Computed values

At the r2SCAN level, orthorhombic Al1 Be1 Na3 O8 Si2 (011) (P2₁2₁2) shows an ionization potential of 5.7 eV.
According to Boltzmann equation in the hybrid HSE06, with Sn's mass set to 47.9, AgSnF6 (P-1) (temperature: 300, mass of: Sn, mass: 47.9) (remark: without scattering by spins) has a κph,b (300 K, HSE06 BTE, modified mass for one atomic species) of 1.32 W/m·K and a HSE06 phonon thermal conductivity in the c direction at 300 K from the Boltzmann transport equation with the mass of one atomic species changed of 2.43 W/m·K.
According to r2SCAN, tetragonal Bi1 Ce2 N1 (P4/nmm) has a D_calc of 7.94 g cm⁻³, a formation energy with respect to competing phases of -9 meV per atom, a cohesive energy (E_coh) of 5.21 eV per atom and a density of states at the Fermi energy of 0.54 per eV per atom.
According to r2SCAN, CsCl-type ScCu has a ΔEf of -0.3 eV per atom.
According to r2SCAN, L12 LiAu₃ (110) has a surface formation energy of 1.0 J m-2.
According to r²SCAN+U, orthorhombic Ge1 Ni4 O8 Sn1 (Immm) has a bulk modulus B0 of 146 GPa.
According to r2SCAN, ThNiAg (Cmcm) has a V/N of 20 Å3/atom.
At the r²SCAN+rVV10 level, perovskite dysprosium orthogallate shows a low-frequency dielectric constant of 18.